Calculated properties

We ran GGA-PBE on neutral antisite tellurium on the selenium sublattice in Cr2SeTe (space group P-3m1, #164) (cell size N_atoms = 32) and found that its mean radial displacement of the defect's first coordination shell (positive outward) is 0.095 angstrom and its greatest distance moved by any host atom is 0.104 angstrom.
When a neutral vacancy on the tin sublattice in GeSiCSn (space group P3m1, #156) (cell size N_atoms = 36) is calculated with GGA-PBEsol, the mean radial displacement of the defect's first coordination shell (positive outward) is 0.328 angstrom and the greatest distance moved by any host atom is 0.458 angstrom.
When a neutral vacancy on the oxygen sublattice (site 4 of 5) in AlPb2TaO6 (space group Pmm2, #25) (cell size N_atoms = 40) is calculated with GGA-PBEsol, the mean radial displacement of the defect's first coordination shell (positive outward) is 0.062 angstrom and the greatest distance moved by any host atom is 0.235 angstrom.
When neutral antisite selenium on the tellurium sublattice in Mg2SeTe (space group Pmn21, #31) (cell size N_atoms = 32) is calculated with r2SCAN meta-GGA, the mean radial displacement of the defect's first coordination shell (positive outward) is -0.169 angstrom and the greatest distance moved by any host atom is 0.185 angstrom.
We ran PBE+D3(BJ) on neutral antisite gallium on the sulfur sublattice in Ga4Se3S (space group P3m1, #156) (32-atom simulation cell, -2.4% equibiaxial strain parallel to (0001)) and found that its mean radial displacement of the defect's first coordination shell (positive outward) is -0.026 angstrom and its greatest distance moved by any host atom is 0.136 angstrom.
When a neutral Se vacancy (site 2 of 2) in Mn6TeSe5 (space group R32) (24-atom cell) is calculated with GGA-PBE, the mean radial displacement of the defect's first coordination shell (positive outward) is 0.212 angstrom and the greatest distance moved by any host atom is 0.235 angstrom.
We ran GGA-PBE on a neutral Sb vacancy (site 1 of 6) in Ga5AlSb6 (space group P3m1) (36-atom cell) and found that its mean radial displacement of the defect's first coordination shell (positive outward) is -0.298 angstrom and its greatest distance moved by any host atom is 0.942 angstrom.
We ran GGA-PBE on a neutral P vacancy in CuAu-ordered InGaP2 (space group P-4m2) (32-atom cell) and found that its mean radial displacement of the defect's first coordination shell (positive outward) is -0.155 angstrom and its greatest distance moved by any host atom is 0.476 angstrom.
When neutral antisite indium on the lithium sublattice in InLiO (space group P4/mmm, #123) (24-atom supercell, -1.5% in-plane biaxial strain, (001)-oriented in the ordered crystal's frame) is calculated with GGA-PBEsol, the mean radial displacement of the defect's first coordination shell (positive outward) is 0.037 angstrom and the greatest distance moved by any host atom is 0.077 angstrom.
When neutral antisite magnesium on the zinc sublattice (site 2 of 4) in Mg3Zn5O8 (space group Cm, #8) (cell size N_atoms = 32) is calculated with r2SCAN meta-GGA, the mean radial displacement of the defect's first coordination shell (positive outward) is -0.011 angstrom and the greatest distance moved by any host atom is 0.022 angstrom.
When a neutral Ge-on-Sn antisite (site 1 of 2) in SnGe3 (space group P3m1) (32-atom cell) is calculated with DFT-LDA, the mean radial displacement of the defect's first coordination shell (positive outward) is -0.124 angstrom and the greatest distance moved by any host atom is 0.161 angstrom.
When neutral antisite niobium on the vanadium sublattice in TaNbVN3 (space group P3m1, #156) (cell size N_atoms = 24) is calculated with GGA-PBEsol, the mean radial displacement of the defect's first coordination shell (positive outward) is 0.041 angstrom and the greatest distance moved by any host atom is 0.044 angstrom.